Simulation summary

Task: estimate the HSE06 on r2SCAN geometries result for a Zn atom (bonded to 3 O and 1 H; to 4 O without the defect; 1.71 Å from the defect) at an O vacancy holding two H (charge 0; as two H on metals; the missing O was bonded to 2 Ga and 1 Zn; nearest metals Zn at 1.7 Å, Ga at 2.0 Å, Ga at 2.7 Å, Zn at 2.8 Å and Zn at 3.5 Å) in amorphous InGaZnO4 of low density (5.24 g/cm³) (remark: such values missed their lab check; a learned potential made the glass; includes a lasting rearrangement of the glass; the sign means little, as η is near 1).
Answer: C_Q (e²qQ/h) of ⁶⁷Zn -13.6 MHz